Simulation summary

Task: estimate the DFT code (rVV10) result for the tetrazine-bridged coordination polymer Ni(C2H2N4)[Pt(CN)4] strained by −0.4%.
Answer: host–guest binding energy for SO2 73.4 kJ mol⁻¹, host–guest binding energy for CO2 40.6 kJ mol⁻¹, limiting pore aperture 3.9 Å and pore volume fraction 52.7 %